Simulation summary

At the rev-vdW-DF2 level, AlH(iPr-amd) adsorbed on Al/Cu-terminated θ-CuAl2(101) (iPr-amd: N,N'-diisopropylacetamidinate) shows a nearest surface Cu distance from adsorbate Al of 2.44 Å, a d_min(Al_ads-Al_surf) of 2.87 Å, a nearest surface Al distance from adsorbate H of 1.78 Å, an Al-C bond length of the adsorbed species of 2.36 Å, a longest carbon-carbon bond length in the adsorbate of 1.53 Å and a max. Al-N bond length (adsorbate) of 1.94 Å.